DFT (r2SCAN) run on interstitial O near the interface of amorphous Al2O3 on amorphous In3GaZn2O8, 7.3 Å into the amorphous In3GaZn2O8 from interface 2, bonded to 1 In + 1 O + 1 Zn at charge +2, bonded to 2 In + 2 Zn at charge -2 (remark: one site in one model; shallow levels aren't counted) finished: lowest-formation-energy charge state with the Fermi level at the valence band edge of amorphous In3GaZn2O8 = 1 e, stable charge state with the Fermi level at the conduction band minimum of a-In3GaZn2O8 = -2 e
PBEsol on r2SCAN geometries run on interstitial Ni in amorphous SiBCN containing 8% H, lowest-energy site per supercell, averaged over supercells (remark: not checked against measurements; the glass is a bond-switching model; the guest binds to a flaw of the glass in some cells; an electronic state is unsure; this method may prefer other sites) finished: transition level (2+/0) above E_v = 0.65 eV
rev-vdW-DF2//r2SCAN+rVV10 run on Ge(100)-(2×1), with one H on each dimer atom, etch step (*Ge)2(*GeH)GeH + HF(g) → (*Ge)2GeHF + *GeH2 (HF breaking the Ge-Ge dimer bond), 1.28 nm² cell (remark: r2SCAN+rVV10 missed its lab check on barriers) finished: ΔE‡ relative to the adsorbed reactants = 1.28 eV
DFT (r2SCAN) run on zircon (ZrSiO4), point defect P_Si, q = +1, D2d finished: average distance between the defect P atom and 4 neighboring O atoms = 1.539 Å, total spin magnetic moment = 0 Bohr magnetons
DD-RSH-CAM run on sphalerite-type CdTe, point defect P_Te finished: d_NN(P–Te) at q = +1 = 2.55 Å, off-center distance of the P dopant, charge state +1 = 1.04 Å, d_NN(P–Cd) at q = 0 = 2.51 Å, off-center distance of the P dopant, charge state 0 = 0.02 Å
hybrid DFT (HSE06) run on a Ga vacancy near the interface of pseudomorphic Al0.25Ga0.75N on GaN(0001), 6.1 Å into the Al0.25Ga0.75N from interface 2, the N face, (000-1), of GaN against Al0.25Ga0.75N, at a site bonded to 4 N (remark: one site in one model; the defect moves or rebonds away from this site) finished: integrated spin density in charge state +3 = 0.00 Bohr magnetons, shortest N-N distance across the vacancy in charge state +3 = 1.26 Å
LC-ωPBE-D3(BJ)/SMD//B3LYP-D4 run on NH3-assisted H2O2 oxidation of the Si-Si bond of the Si model cluster SiHF2-SiH3 in aqueous solution, 1 mol dm⁻³ preassociated etchant, 3 further water molecules treated explicitly, oxidation in more than one elementary step (remark: this method missed its lab check; the change with temperature is unreliable) finished: per-bond log10 TST rate (rate in s⁻¹) for 1 M preassociated etchant at T = 80 °C = 5.7
hybrid DFT (HSE06) run on interstitial C near the interface of amorphous HfO2 on amorphous InGaZn4O7, 4.5 Å into the amorphous InGaZn4O7 from interface 2, bonded to 3 O at charge +4, bonded to 1 Ga + 2 O at charge +2, Fermi level at the VBM of amorphous InGaZn4O7, against graphite (remark: one site in one model; includes a wider rearrangement of the stack; the defect moves or rebonds away from this site; not converged with the cell's size; not checked against measurements) finished: defect formation energy E_f for q = +3 = -5.62 eV
r2SCAN+rVV10 run on O-deficient antipolar orthorhombic (Pbca) HfO2 with 3.12% of the O sites vacant, uncompensated, constrained to polar-phase (001) (ε_biaxial = -2%), own most stable orientation, Hf32O62 per cell (remark: not checked against measurements) finished: relative energy with respect to the ferroelectric Pca2_1 film = -45.9 meV per formula unit
r2SCAN ΔSCF on r2SCAN+rVV10 geometries run on TiSi2(001) (Strukturbericht C54, clean surface), surface Ti atom (bonded to 7 Si, and to C of the adsorbate; level with the adsorbate-free surface's top heavy atom) beside intact adsorbed BMe3, adsorbed at an areal density of 0.64/nm² (remark: its lab check passed, but had no case like this; the thin slab distorts; the surface is metastable, as it has a lower form; its calibration, in a metal, may not carry over; a bond of the surface opens) finished: BE(Ti 2p3/2) relative to the Fermi edge with single-line experimental calibration = 453.96 eV
DFT (r2SCAN) run on Ta2AlC in #194, point defect Sb_Ta finished: Sb magnetic moment = 0 Bohr magnetons, relaxation volume ΔV_rel = 7.8 Å^3, d_min(Sb-Al) = 2.66 Å, d_min(Sb-C) = 3.00 Å, d_min(Sb-Ta) = 3.21 Å
RPBE//rev-vdW-DF2 run on the reaction Mo((CH3)3CN)2(N(CH3)2)2* → Mo((CH3)3CN)(N(CH3)2)2* + (CH3)3CN* on Mo(110) precovered with 4.6 CO per nm², 1.75 nm² cell (remark: any barrier to entering the layer is left out) finished: apparent activation barrier, referenced to the gas-phase reactant = 0.54 eV
r2SCAN on r2SCAN+rVV10 geometries run on Ta2O5 (amorphous, 4.7 surface OH per nm²), surface O atom (bonded to 2 Ta, and to Al of the adsorbate; 2.5 Å below the adsorbate-free surface's top heavy atom) beside the adsorbed product of the step O-H* + O-AlMe2* → (O)2AlMe* + CH4 (earlier: AlMe3 monomer binds at O-H and loses Me as CH4), adsorbed at an areal density of 0.79/nm² (remark: one small patch, and a learned potential made the glass; the surface is metastable, as it has a lower form; the product may have lower forms) finished: initial-state Bader charge of O (no core hole) = -1.31 e, Bader atomic charge q(O) in the core-hole final state, hole charge counted = -0.79 e
r2SCAN ΔSCF on r2SCAN+rVV10 geometries run on bare Ir(111), Cl atom (in Cl3Mo; bonded to Mo) of the adsorbed product of the step MoCl4* → MoCl3* + Cl* (earlier: MoCl5 dissociates at its bond to Cl), coverage 0.98 per nm² (remark: not checked against measurements; the product may have lower forms; a charge-transfer final state, so the main line may lie higher) finished: Cl 2p3/2 BE shift (after adding the work function of the surface without adsorbates, reference: Cl attached to H in HCl vapor) = -4.46 eV, electronic relaxation part of the work-function-corrected chlorine 2p3/2 XPS shift vs. Cl attached to H in HCl vapour (Φ of the adsorbate-free surface added) = -3.87 eV
rev-vdW-DF2//r2SCAN+rVV10 run on initially bare β-Si3N4(10-10) surface after substitution of 3 Cl for each of 3.0 N atoms per nm², reaction N(surface) + 3 HCl(g) → 3 Cl(surface) + NH3(g), 1.32 nm² surface cell (remark: not checked against measurements; a rebuilt layer, which a real surface needn't reach; this coverage is unstable against its neighbours, or a lower structure was missed) finished: average reaction energy from 2.3 per nm² to this coverage = -0.38 eV
hybrid DFT (HSE06) run on c-Si, In_Si–Cr_i pair, charge 0, spin 5/2, about C3v symmetry, nucleus: Si with 4 Si at 2.35 to 2.36 Å, 4.52 Å from the atom with the most spin, mean of 3 alike (remark: the isotropic part lacks core polarization) finished: eigenvalue of A(²⁹Si) closest to zero = -2.67 MHz, median-magnitude eigenvalue of A(²⁹Si) = -2.82 MHz, largest-magnitude principal value of the ²⁹Si hyperfine tensor = -3.35 MHz
transition-state theory with Eckart tunneling on r2SCAN-D4//ωB97X-D3(BJ) run on gas-phase reaction MoCp2 + SiF(OH)(OSiH3)2 → MoH(OSiF(OSiH3)2)Cp2, second reactant: a molecular model of a silanol beside a fluoride; surface modeled: silica (remark: not checked against measurements; needs a change of spin, so may be far slower; another path, which needs no crossing of spins, may set the rate) finished: singlet-channel log₁₀[k_∞(100 °C)/(cm³ molecule⁻¹ s⁻¹)] = -18.5, singlet-channel log₁₀[k_∞(200 °C)/(cm³ molecule⁻¹ s⁻¹)] = -18.3, singlet-channel log₁₀[k_∞(300 °C)/(cm³ molecule⁻¹ s⁻¹)] = -18.1, singlet-channel log₁₀[k_∞(400 °C)/(cm³ molecule⁻¹ s⁻¹)] = -18.0
B3LYP-D4/C-PCM run on intermediate in the aqueous cleavage of the Si-O bond of SiF2-O in the ring SiF2O(SiH2O) (a cluster model of strained SiO2) by water (helped by H3PO4), 3 further explicit waters, etchant at 1 mol/L, associative path; at this point: adduct finished: Si-O bond distance (bond to the leaving group) = 1.821 Å
DFT (r2SCAN) run on a-InGaO (In:Ga = 2:1), Ga atom (bonded to 5 O; 3.95 Å from the defect) at interstitial H (charge -1; as H on metal; nearest metals In at 1.8 Å, In at 2.0 Å, In at 3.0 Å, In at 3.4 Å and Ga at 3.5 Å) (remark: such values missed their lab check; a learned potential made the glass; usually not the lowest form at this charge; includes a lasting rearrangement of the glass) finished: NQCC C_Q for Ga-71 = -7.7 MHz, asymmetry parameter η of the electric field gradient tensor = 0.67
DFT (r2SCAN) run on amorphous indium gallium zinc oxide with an atomic ratio of In:Ga:Zn = 2:1:3, In atom (neighbours O at 2.12, 2.17, 2.17, 2.23, 2.32 and 2.53 Å; nearest metal In at 3.26 Å; 5.07 Å from the defect) at an O vacancy holding one H (charge 0; as H on metal; the missing O was bonded to 1 In and 2 Zn; nearest metals Zn at 1.9 Å, In at 2.2 Å, Zn at 2.2 Å, In at 2.8 Å and Zn at 3.1 Å) (remark: not checked against measurements; a learned potential made the glass; it may ionize in a larger cell; this method's Ga and In couplings were 30 to 70% too small in two measured radicals; the isotropic part lacks core polarization; this form is never the stable one in HSE06) finished: isotropic part of the ¹¹⁵In hyperfine tensor = 100 MHz, ¹¹⁵In hyperfine coupling tensor principal component (smallest in magnitude) = 99.0 MHz, ¹¹⁵In hyperfine coupling tensor principal component (intermediate in magnitude) = 99.0 MHz, A_max(¹¹⁵In) (hyperfine principal value of largest magnitude) = 102 MHz
r2SCAN+rVV10 run on amorphous CaMgSi2O6 network, one H2 molecule, lowest-energy interstitial site of one cell, centre 2.6 Å from the nearest pristine host atom, shortest contact with the host H···O 2.42 Å, static configuration (remark: a learned potential made the glass) finished: q_Bader(molecule) = -0.01 e, molecular bond length = 0.753 Å, maximum atomic displacement of the glass = 0.09 Å, glass strain energy = 0.00 eV
hybrid DFT (HSE06) run on SiO2 on relaxed Si0.25Ge0.75(001), Ge atom (bonded to 1 F at 1.76 Å, 2 Si at 2.37 to 2.44 Å and 1 Ge at 2.47 Å; bonded to the added F; 1.5 Å into the Si0.25Ge0.75 from the interface) at a Ge dangling bond (backed by two Si and one Ge) with added F (charge 0; 0.6 Å into the Si0.25Ge0.75 from the interface) in a stack (remark: one small model of the interface; the alloy is an ordered stand-in) finished: IAO atomic charge of germanium in the electronic ground state = 0.48 e
PBEsol ΔSCF on r2SCAN+rVV10 geometries run on bare, unpassivated (-111) surface of the monoclinic polymorph of HfO2, C atom (bonded to H and 2 C; one of 5 alike) of intact adsorbed aniline, adsorbed at an areal density of 0.76/nm² (remark: not checked against measurements) finished: C 1s binding energy shift referenced to the C bonded to H and 2 C in gas-phase C6H5NH2, average of 5 such atoms = 0.03 eV
r2SCAN molecular dynamics run on reconstructed amorphous InGaZnO4 with OH, recoil ejection of In from the surface, kick along the outward normal to the In atom, which has 6 In-O bonds to the surface and lies 2.19 Å below the highest atom, 1.16 nm² cell at 0 K, one trajectory after a recoil of 10.3 eV, the departing fragment being the kicked atoms with any ligands that hung on them, less any that have broken away (remark: may be off, as the trajectory didn't conserve energy well; a learned potential made the glass) finished: KE_⊥ of the departing fragment at 181.18 fs = 0.45 eV, KE_⊥ of the departing fragment at 238.18 fs = 0.82 eV, KE_⊥ of the departing fragment at 289.18 fs = 0.53 eV